{"compound": "body-centered tetragonal In (101) on top of PbFCl-type LaSF (101), lattice match 3", "method": "r2SCAN+rVV10", "remark": "this method failed a lab check: work of separation", "separation work [J/m^2]": 0.512}
{"compound": "tetragonal Sn (100) on top of hexagonal ZrNi₃ (101̄1)", "method": "r2SCAN+rVV10", "separation work [J/m^2]": 3.35, "shortest distance across the interface [angstrom]": 2.47, "contact potential difference Φ(Sn) − Φ(ZrNi₃) [eV]": -0.501}